Calculated properties

## Sr2AgAs [R-3m, rhombohedral]
DFT (PBEsol) results
harmonic average of the effective mass of holes over crystal directions: 0.265 m₀
Hill shear modulus: 15.21 GPa
isotropic Young's modulus in the Voigt–Reuss–Hill (VRH) scheme: 38.45 GPa
C11: 56.95 GPa
C12: 17.71 GPa

## Ta5Ru [C2/m, monoclinic], +3% uniaxial strain along [010]
PET-OMat-S (machine-learned potential) results
frequency of the lowest Γ-point optical mode (negative values denote imaginary frequencies): 110.4 cm⁻¹